formula & space group & theory & incompressibility [GPa] \\
\hline
Sr$_2$WO$_5$ & C2, monoclinic & PBEsol & 63 \\